DFT results

When monoclinic Sn$_{2}$ZnO$_{3}$ (Cm) is calculated with DFT-PBE, the electron band mass is 0.82 m_e.
When a neutral vacancy on the Te sublattice (site 4 of 6) in monoclinic Bi$_{3}$SbTe$_{6}$ (Cm) (supercell of 30 atoms) is calculated with HSE06@PBE, the calculated largest energy gap near the Fermi level is 0.502 eV and the calculated highest occupied to lowest unoccupied eigenvalue gap is 0.502 eV.
When Ga incorporated on the Ge sublattice (site 4 of 4) in monoclinic Ge$_{4}$Si (C2/m) (1/24 substitution) is calculated with GFN1-xTB (tight binding), the calculated highest occupied to lowest unoccupied eigenvalue gap is 0.000 eV.
When the (001) surface of HfZrO4 (P21/c) (5.4 Å film) is calculated with DFT (LDA) (remark: doubtful: it includes the strain energy of another functional's geometry), the surface energy is 1.52 J m⁻².
We ran WC on rhombohedral AgCo (R$\bar{3}$m) and found that its net magnetization is 0.84 μ_B/atom.
When F incorporated on the O sublattice (site 1 of 2) in tetragonal RuTiPb$_{2}$O$_{6}$ (I4/m) (16.7% F substitution) is calculated with PBEsol+U, the density of states N(E) averaged over approximately E$_{F}$ ± 0.4 eV is 0.367 states/eV per atom, the DOS spin polarization near E$_{F}$ is -46.18 %, the net μ$_{spin}$ per cell is 0.974 μB and the maximum spin magnetic moment on a single atom is 0.549 μB.
We ran MACE-MPA-0 (machine-learned potential) on tetragonal Fe2GdGe2 (I4/mmm) (remark: doubtful: it relaxed to a cell whose proportions differ from the given one's by over 8%) and found that its Hill-averaged shear modulus G$_{H}$ is 40.07 GPa, its Young's modulus (Voigt–Reuss–Hill average) is 105.6 GPa, its C$_{11}$ is 145.6 GPa, its C$_{12}$ is 66.85 GPa, its C$_{13}$ is 82.98 GPa and its C$_{33}$ is 113.8 GPa.
We ran PET-OMat-S (machine-learned potential) on the (11-20) surface of IrPd (R-3m) (9.5 Å film) and found that its surface energy is 2.09 J m⁻².
We ran DFT (LDA) on ilmenite SnMgO$_{3}$ (11$\bar{2}$0) (slab thickness = 7.9 Å) and found that its CBM depth below vacuum is 5.69 eV.
We ran PET-MAD-S 1.6 (machine-learned potential) on the (010) surface of HfTaSi (Amm2) (3.5 Å film) and found that its surface energy is 2.11 J m⁻².
When rhombohedral Ag (0001) (R$\bar{3}$m) (slab thickness = 7.0 Å) is calculated with PBE+D3, the E$_{vac}$ − E$_{F}$ is 4.58 eV. Measurements on Ag (phase not stated) find a work function of 4.26 eV (relatively uncertain, photoemission).
We ran DFT-PBEsol on monoclinic SnGeO$_{4}$ (P2$_{1}$/c) and found that its a-axis lattice constant is 4.909 Å, its lattice parameter b is 4.913 Å, its lattice parameter c is 4.931 Å, its volumetric mass density is 7.142 g/cm³, its ⟨d$_{NN}$⟩ is 1.921 Å and its conventional unit-cell parameter β is 93.33 deg.